First-principles data

We ran r²SCAN+rVV10 on monoclinic Na<sub>2</sub>PuSnSe<sub>4</sub> (sodium plutonium tin selenide) (P2/m) and found that its volume is 25.7 Å3/atom.

When monoclinic Cs<sub>2</sub>BaCu<sub>2</sub>H<sub>6</sub> (cesium barium copper hydride) (C2/m) is calculated with r2SCAN, the conduction-band effective mass is 0.85 m0.

When CsLaTeCl2 (Cmcm) is calculated with r²SCAN+rVV10, the magnitude of C<sub>Q</sub>(Cl) is 3.80 MHz and the maximum chlorine nuclear quadrupole resonance (NQR) frequency is 1.91 MHz.

When monoclinic K<sub>5</sub>GaI<sub>6</sub> (potassium gallium iodide) (C2/m) is calculated with r²SCAN+rVV10, the energy above the ground-state hull is 39 meV atom⁻¹, the cohesive energy E<sub>c</sub> is 2.81 eV per atom, the theoretical density is 3.41 g/cm3 and the formation enthalpy with spin-orbit coupling is -1.433 eV per atom.

We ran r2SCAN on hexagonal Dy<sub>5</sub>Ge<sub>3</sub>C (P6<sub>3</sub>/mcm) and found that its C 2p-band center vs. E<sub>F</sub> (occupied states) is -1.69 eV.

When monoclinic TiVS<sub>3</sub> (titanium vanadium sulfide) (P2<sub>1</sub>/m) is calculated with r2SCAN, the bulk resistivity times mean free path along the axis where the product is largest is 263 ×10⁻¹⁶ Ω m².

When monoclinic Ca<sub>5</sub>Ga<sub>4</sub> intermetallic (C2/m) is calculated with r2SCAN, the ratio of absorption cross-section to particle volume for a small sphere suspended in water at wavelengths of 400 to 700 nm is 27 μm²/μm³ and the ratio of absorption cross-section to particle volume for a small sphere suspended in water at wavelengths of 700 to 1350 nm is 7.1 μm²/μm³.

When tetragonal Cu<sub>3</sub>Ag intermetallic (P4/nmm) is calculated with r2SCAN, the volume is 12.9 Å3/atom.

When tetragonal Sc<sub>2</sub>Ga<sub>2</sub>Sn intermetallic (P4/mbm) is calculated with r2SCAN, the bulk resistivity times mean free path along the axis where the product is largest is 27.2 ×10⁻¹⁶ Ω m².

We ran r²SCAN+rVV10 on hexagonal Cs<sub>4</sub>K<sub>2</sub>BiAs (cesium potassium bismuth arsenide) (P-6m2) and found that its formation energy from the elements is -0.49 eV per atom.

We ran r2SCAN on tetragonal Ag<sub>2</sub>Au<sub>4</sub>In intermetallic (I4/mmm) and found that its bare Drude plasma energy is 7.55 eV, its minimum principal-axis bare plasma energy ħω_p,min is 7.34 eV, its −ε′/ε″ (633 nm) is 2.4, its solar absorptance of an opaque sample is 18 %, its luminous transmittance T<sub>lum</sub> for a 10 nm thin film is 41 % and its hyperbolic window width is 0.00 eV.

When RbAcS2 (R-3m) is calculated with r²SCAN+rVV10, the in-plane (ab) electron effective mass is 0.58 m0 and the electron effective mass along [001] is 0.63 m0.

We ran r2SCAN on orthorhombic Cr<sub>2</sub>MnSi (chromium manganese silicide) (Immm) and found that its mean Cr spin moment together with the spin it induces in its surroundings is 1.48 μB and its mean Mn spin moment together with the spin it induces in its surroundings is 0.35 μB.

We ran r²SCAN+U on thortveitite-type dimanganese diphosphate and found that its energy above the ground-state hull is 0.0 meV atom⁻¹ and its theoretical density is 3.71 g/cm3. Measurements on it find a density of 3.71 g/cm³.

We ran r²SCAN shifted to the HSE06 gap on Li2PuSbS4 (P2/m) and found that its long-wavelength refractive index is 2.76, its high-frequency dielectric constant is 7.59, its optical constant n at 589 nm is 3.02, its birefringence in the long-wavelength limit is 0.243, its birefringence Δn at 589 nm is 0.302 and its optical absorption edge at 1 μm⁻¹ (direct transitions only) is 2.03 eV.

We ran r²SCAN+U+rVV10 on Na2Ni(C5O5)2·6H2O (P-1) and found that its hole effective mass m<sub>h</sub>* at 11° to the [101] axis is 1.4 m0, its effective hole mass along a direction 7 degrees from the crystallographic b axis is 3.2 m0 and its hole effective mass m<sub>h</sub>* at 15° to the [10−1] axis is 17 m0.